{"formula": "orthorhombic Hg2ZnTe3", "sg": "No. 44", "case": "-1.5% [100] uniaxial strain", "xc": "PBE", "maximum distance from Te to its first-shell neighbors [Å]": 2.874, "⟨ε_⊥⟩ [%]": 0.454}
{"formula": "HgZn5Te6", "sg": "Cm", "case": "-1% biaxial strain in the (100) plane", "xc": "r2SCAN", "maximum distance from Te to its first-shell neighbors [Å]": 2.806, "relative change in the (100) interplanar spacing [%]": 0.600}
{"formula": "monoclinic Hg3ZnSe2TeS", "sg": "No. 6", "case": "-1% (001) biaxial strain", "xc": "PBEsol", "maximum distance from Te to its first-shell neighbors [Å]": 2.746, "relative change in the (001) interplanar spacing [%]": 0.905}
{"formula": "marcasite iron ditelluride", "sg": "No. 58", "xc": "PBE", "maximum distance from Te to its first-shell neighbors [Å]": 2.569}
{"formula": "Tl2SnTe3", "sg": "C2/m", "case": "+1.2% biaxial strain in the (001) plane", "xc": "rev-vdW-DF2", "maximum distance from Te to its first-shell neighbors [Å]": 2.862, "relative change in the (001) interplanar spacing [%]": -0.844}
{"formula": "monoclinic BiSb5Te9", "sg": "No. 8", "case": "-1.2% (001) biaxial strain", "xc": "PBE+D3(BJ)", "maximum distance from Te to its first-shell neighbors [Å]": 3.200, "relative change in the (001) interplanar spacing [%]": 1.343}
{"formula": "monoclinic W2Ti2SeSTe6", "sg": "No. 6", "case": "-0.75% (001) biaxial strain", "xc": "rev-vdW-DF2", "maximum distance from Te to its first-shell neighbors [Å]": 2.808, "relative change in the (001) interplanar spacing [%]": 0.488}
{"formula": "orthorhombic CdHgZnTe3", "sg": "No. 44", "case": "+3% (001) biaxial strain", "xc": "r2SCAN", "maximum distance from Te to its first-shell neighbors [Å]": 2.851, "relative change in the (001) interplanar spacing [%]": -3.916}
{"formula": "orthorhombic SnGeSeTe", "sg": "No. 25", "case": "+1.5% (001) biaxial strain", "xc": "PBEsol", "maximum distance from Te to its first-shell neighbors [Å]": 3.100, "relative change in the (001) interplanar spacing [%]": -1.101}
{"formula": "monoclinic WMoTe4", "sg": "No. 11", "case": "-1.2% (001) biaxial strain", "xc": "rVV10", "maximum distance from Te to its first-shell neighbors [Å]": 2.859, "relative change in the (001) interplanar spacing [%]": 1.793}
{"formula": "monoclinic MgMnSeTe", "sg": "No. 6", "case": "-1% [001] uniaxial strain", "xc": "PBEsol", "maximum distance from Te to its first-shell neighbors [Å]": 2.938, "⟨ε_⊥⟩ [%]": 0.272}
{"formula": "orthorhombic Cd2HgSTe2", "sg": "No. 44", "case": "+0.8% [001] uniaxial strain", "xc": "r2SCAN", "maximum distance from Te to its first-shell neighbors [Å]": 2.824, "⟨ε_⊥⟩ [%]": -0.290}
{"formula": "gamma-tellurium(IV) oxide", "case": "+0.8% [100] uniaxial strain", "xc": "PBE", "maximum distance from Te to its first-shell neighbors [Å]": 2.217, "⟨ε_⊥⟩ [%]": -0.056}
{"formula": "orthorhombic SnGeTe2", "sg": "No. 31", "case": "+1.6% (010) biaxial strain", "xc": "rVV10", "maximum distance from Te to its first-shell neighbors [Å]": 3.050, "relative change in the (010) interplanar spacing [%]": -0.805}
{"formula": "Mo2SSe2Te", "sg": "P21/m", "case": "+1.2% biaxial strain in the (001) plane", "xc": "r²SCAN+D3(BJ)", "maximum distance from Te to its first-shell neighbors [Å]": 2.726, "relative change in the (001) interplanar spacing [%]": -0.801}
{"formula": "monoclinic W2Mo2Te5SSe2", "sg": "No. 8", "case": "-2.4% (100) biaxial strain", "xc": "r²SCAN+rVV10", "maximum distance from Te to its first-shell neighbors [Å]": 2.716, "relative change in the (100) interplanar spacing [%]": 1.258}
{"formula": "Ge2Bi2Te5", "sg": "Cm", "case": "+1% biaxial strain in the (010) plane", "xc": "PBEsol", "maximum distance from Te to its first-shell neighbors [Å]": 3.312, "relative change in the (010) interplanar spacing [%]": -0.094}
{"formula": "orthorhombic BiTaTe4", "sg": "No. 31", "case": "+1.6% (001) biaxial strain", "xc": "PBE+D3(BJ)", "maximum distance from Te to its first-shell neighbors [Å]": 3.148, "relative change in the (001) interplanar spacing [%]": -1.476}
{"formula": "orthorhombic Au3TaS2Te2", "sg": "No. 35", "xc": "r2SCAN", "maximum distance from Te to its first-shell neighbors [Å]": 2.750}
{"formula": "LiAuTe", "sg": "Fddd", "case": "+1.5% uniaxial strain along [010]", "xc": "PBE", "maximum distance from Te to its first-shell neighbors [Å]": 2.953, "⟨ε_⊥⟩ [%]": -0.636}
{"formula": "monoclinic SnGeSb2Te5", "sg": "No. 8", "case": "+2% [001] uniaxial strain", "xc": "r2SCAN", "maximum distance from Te to its first-shell neighbors [Å]": 3.495, "⟨ε_⊥⟩ [%]": -0.159}
{"formula": "orthorhombic WMo3Te8", "sg": "No. 25", "case": "-0.5% [100] uniaxial strain", "xc": "rev-vdW-DF2", "maximum distance from Te to its first-shell neighbors [Å]": 2.735, "⟨ε_⊥⟩ [%]": 0.096}
{"formula": "rhombohedral AuGaSeTe", "sg": "No. 160", "case": "-0.5% (0001) biaxial strain", "xc": "PBEsol", "remark": "doubtful", "maximum distance from Te to its first-shell neighbors [Å]": 2.887}
{"formula": "Cd4PTe2Br", "sg": "Pmm2", "case": "+1.6% uniaxial strain along [100]", "xc": "PBE", "maximum distance from Te to its first-shell neighbors [Å]": 2.974, "⟨ε_⊥⟩ [%]": -0.585}